| Formula | Space group | Case | Method | Remark | Result |
|---|---|---|---|---|---|
| an extra O atom in amorphous W36Si14N50 | - | in one cell, at the most stable site, with nearby atoms Si 1.60, Si 1.65, W 2.65 Å away | DFT-r2SCAN | a learned potential made the glass | Bader atomic charge q(O) -1.63 e; estimated partial volume per O atom 6.0 Å³; change in the cell's magnetic moment on adding O 0.15 μB; displacement of the most displaced host atom (Si) 0.31 Å |
| electron-induced loss of a singly charged chlorine cation from gas-phase BCl$_{2}$ leaving neutral BCl and 2 free electrons | - | - | B2GP-PLYP-D3(BJ)//ωB97X-D3(BJ) | not checked against measurements | thermochemical onset at 0 K 16.41 eV |
| bare W(110) | - | MoOF4 adsorbed on a full inhibitor layer of aniline (bound by aniline → C6H6N* + ½ H2; 2.0 per nm²), 1.48 nm² cell | rev-vdW-DF2//r2SCAN+rVV10 | not checked against measurements | E$_{ads}$ of the molecule (negative = bound) -3.89 eV |
| polar o-HfO$_{2}$ with 6.25% of the cations replaced by La and 1.56% of the O sites left vacant as compensation | - | (001) film, +2% biaxial strain, Hf$_{30}$La$_{2}$O$_{63}$ SQS cell, single domain, axis 1 = long axis, axis 3 ∥ P (fluorite reference) | DFT (LDA) | not checked against measurements | e33 -2.05 C m⁻²; e31 -2.32 C m⁻²; e32 -1.69 C m⁻²; e15 -0.51 C m⁻²; e24 0.47 C m⁻² |
| cubic Y$_{2}$O$_{3}$ | Ia$\bar{3}$, no. 206 | vacant Y site (Va$_{Y}$), charge -2, spin 1/2, on the Y site with 6 O at a mean 2.28 Å, about C1 symmetry, nucleus: Y with 6 O at 2.11 to 2.41 Å, 2.41 Å from the atom with the most spin | DFT-HSE06 | this charge is never the stable one; the isotropic part lacks core polarization | isotropic hyperfine constant a of yttrium-89 5.30 MHz; anisotropic ⁸⁹Y hyperfine parameter b (A∥ = a + 2b) -0.68 MHz |
| the gas-phase reaction Ta(NEt)(NEt2)3 → Ta(NEt)(NEt2)2 + NEt2 | - | - | r2SCAN-D4//PBE0-D3(BJ) | not checked against measurements | ΔH$_{diss}$(298 K) of the bond 353.1 kJ/mol |
| α-cristobalite SiO$_{2}$(101) terminated by 4.9 non-geminal single silanol groups per nm² | - | reaction O-H* + SiMe(OMe)3 → O-SiMe(OMe)2* + MeOH (first ligand exchange), 1.63 nm² supercell | r2SCAN+rVV10 | - | d_Si-O (new bond, final state) 1.63 Å; d_H-O (new bond, final state) 0.96 Å |
| the gas-phase reaction SiCl3(CH2CH2CH3) + Si(OH)2(OSiH3)2 → Si(OH)(OSiH3)2(OSiCl2(CH2CH2CH3)) + HCl | - | second reactant: a molecular model of a geminal silanol; surface modeled: silica | transition-state theory with Eckart tunneling on ωB97M-V//ωB97X-D3(BJ) | not checked against measurements; part of the path wasn't followed, so the barrier may be higher | log10 of the per-collision reaction probability at 100 °C in the high-pressure limit -15.5; log10 of the per-collision reaction probability at 200 °C in the high-pressure limit -13.9; log10 of the per-collision reaction probability at 300 °C in the high-pressure limit -12.9; log10 of the per-collision reaction probability at 400 °C in the high-pressure limit -12.2 |
| ligand substitution reaction [Co(H$_{2}$O)$_{6}$]³⁺ + C$_{2}$H$_{3}$N$_{3}$ → [Co(C$_{2}$H$_{3}$N$_{3}$)(H$_{2}$O)$_{5}$]³⁺ + H$_{2}$O in water | - | ligand, in any protonation state: 1,2,4-triazole | r2SCAN-D4/SMD//B3LYP-D4 with no outer waters | the same calculation in ωB97M-V/SMD missed its lab check; the method's mean absolute error on like measurements is 8.8 log units | log K for binding at 25 °C 7.9 |
| Al(C$_{2}$H$_{5}$)$_{2}$Cl* → Al(C$_{2}$H$_{5}$)$_{2}$* + Cl* on the Al-terminated Al$_{3}$Ta(110) surface | - | - | harmonic transition-state theory on rev-vdW-DF2 | this method missed its lab check on barriers | log₁₀ of the forward rate constant k$_{f}$ (s⁻¹) at 200 °C 7.6; log₁₀ of the forward rate constant k$_{f}$ (s⁻¹) at 300 °C 8.5; log₁₀ of the forward rate constant k$_{f}$ (s⁻¹) at 400 °C 9.2; log10(k$_{rev}$/s⁻¹) at 300 °C, per site at unit coverages 11.5; common logarithm of the reaction probability per molecule striking the surface from the gas at 300 °C 0.0 |
| amorphous In-Ga-Zn oxide (In:Ga:Zn = 1:1:2) | - | O atom (bonded to 1 In, 1 Ga and 1 Zn at 1.86 to 2.23 Å), defect-free, quenched sample 1 | LAK on r2SCAN geometries | such values missed their lab check; a learned potential made the glass | ¹⁷O quadrupolar coupling constant C_Q 4.62 MHz |
| reaction MoCl$_{5}$(g) + 5/2 H$_{2}$O(g) → Mo(s) + 5/4 O$_{2}$(g) + 5 HCl(g) | - | - | ωB97M(2) with measured sublimation enthalpies | the same calculation in ωB97M-V missed its lab check | ΔH(298 K) of reaction 5.49 eV |
| distorted form of the adsorbate-free c-TaN(100) surface | - | Si atom (in C3H9Si; bonded to 3 C, and to N of the surface) of reacted SiMe3(NMe2) (split into C3H9Si (on N) and C2H6N (on Ta)), adsorbate coverage of 0.65 per nm² | r2SCAN on r2SCAN+rVV10 geometries | the thin slab distorts; the surface is metastable, as it has a lower form; other products may be lower | ground-state partial charge on Si from Bader analysis 2.83 e; QTAIM charge of Si in the presence of the core hole, including the hole's charge 2.06 e; extra electrons in the adsorbate's Bader volumes with the core hole relative to the ground state (overestimate of charge transfer) 0.64 |
| the gas-phase dissociative ionization e⁻ + SiH(vinyl) → Si(vinyl)⁺ + H + 2 e⁻ | - | - | B2GP-PLYP-D3(BJ)//ωB97X-D3(BJ) | not checked against measurements | thermochemical onset at 0 K 9.90 eV |
| amorphous mixed oxide of indium, gallium and zinc in the atomic proportions 4:2:3 | - | O atom (of a hydroxyl; neighbours Zn at 2.12 Å (which has 5 O), In at 2.24 Å (6 O), In at 2.31 Å (6 O); H at 0.996 Å; 1.0 Å from the defect) at interstitial H (charge -1; as a hydroxyl; nearest metals In at 2.3 Å, In at 2.5 Å, Zn at 2.5 Å, In at 2.6 Å and In at 2.8 Å) | r2SCAN ΔSCF | a learned potential made the glass; metals trap two of the electrons, and in HSE06 such forms are almost never as stable as charge +1; without the cell's charged background, about 0.2 eV higher per unit of positive charge | ΔE$_{B}$(O 1s) with respect to the pristine-film O average 1.01 eV |
| the gas-phase dissociative electron attachment e⁻ + GaEt2Cl → GaEt2 + Cl⁻ | - | - | PBE0-D3(BJ)//ωB97X-D3(BJ) | not checked against measurements | thermochemical onset at 0 K 1.14 eV |
| atomic Cl adlayer on Si-terminated NbSi$_{2}$(10$\bar{1}$2) | - | supercell area of 1.53 nm² | optB88-vdW//rev-vdW-DF2 | not checked against measurements; the surface itself rearranges; may be far too high, as forms that rebuild the surface were set aside | integral formation energy per adsorbate at 12.4 nm⁻², referred to gaseous Cl$_{2}$ -1.60 eV |
| P21/c Hf$_{0.5}$Zr$_{0.5}$O$_{2}$ with 6.25% of the cations replaced by Y, charge-balanced by O vacancies at 1.56% site concentration | - | in-plane lattice fixed to the polar phase's (001) plane at +1% biaxial strain, most stable orientation of this phase, one Hf$_{15}$Zr$_{15}$Y$_{2}$O$_{63}$ special quasirandom structure | DFT-r2SCAN | not checked against measurements | total energy difference with respect to the Pca2_1 ferroelectric film -39.7 meV per formula unit |
| C | Fd$\bar{3}$m, no. 227 | F at a substitutional site (F$_{C}$), charge -1, spin 1, about C3v symmetry, nucleus: C with 4 C at 1.46 to 1.55 Å, 1.46 Å from the atom with the most spin, mean of 3 alike | r2SCAN on HSE06 geometries | - | site spin magnetisation (Voronoi-cell integration) -0.008 electrons |
| gas-phase reaction MoMe5 → MoMe4 + Me | - | - | a collision-limit estimate on PBE0-D3(BJ) | not checked against measurements | log₁₀ of the upper-bound high-pressure-limit rate coefficient in s⁻¹ at 200 °C 4.5; log₁₀ of the upper-bound high-pressure-limit rate coefficient in s⁻¹ at 300 °C 6.9; log₁₀ of the upper-bound high-pressure-limit rate coefficient in s⁻¹ at 400 °C 8.5 |
| bare α-Al2O3(0001) | - | ordered monolayer of the amine C8H19N (R-NH2 → RNH2*, R = octyl), 5.11 molecules per nm², 1 per cell | rev-vdW-DF2 | this kind of calculation missed its lab check; such changes were mostly too negative | work function change upon coating (vacuum level shift, no band bending) -3.73 eV |
| Os$_{2}$Al$_{3}$ | I4/mmm, no. 139 | antisite disorder, long-range order parameter 0.75, where 1 is ordered and 0 random, begun with parallel moments, atoms at rest, averaged over directions | LDA + Kubo-Greenwood on PBEsol geometries | not checked against measurements; the true value may be far higher, owing to localization; spin-orbit coupling, which is left out, would probably raise it | residual resistivity ρ_↑ of the spin channel parallel to the initial magnetic moments 670 μΩ·cm; single-spin-channel residual resistivity ρ$_{0}$ (spin antiparallel to the initial magnetisation) 690 μΩ·cm |
| diamond-cubic Ge | Fd$\bar{3}$m, no. 227 | Si at a substitutional site (Si$_{Ge}$), neutral point defects, number density 1·10²⁰ cm⁻³ | HSE06 (partly with r2SCAN force constants) + T-matrix and Boltzmann transport | the same calculation in r2SCAN missed its lab check | lattice thermal conductivity κ$_{L}$ at 300 K in the mass-only approximation for defect scattering 60.1 W/m-K; κ$_{lat}$ at 300 K with the defect modeled as a pure force-constant perturbation 65.7 W/m-K |
| amorphous mixed oxide of indium, gallium and zinc in the atomic proportions 4:1:1 | - | O atom (bonded to 3 In; 3.75 Å from the defect) at an O vacancy (charge +2; the missing O was bonded to 2 In and 2 Zn; nearest metals In at 2.0 Å, Zn at 2.4 Å, In at 2.7 Å, Zn at 2.8 Å and In at 3.4 Å) | DFT-r2SCAN | such values missed their lab check; a learned potential made the glass; includes a lasting rearrangement of the glass; the sign means little, as η is near 1 | ¹⁷O quadrupolar coupling constant C_Q 3.49 MHz; EFG tensor asymmetry 0.90 |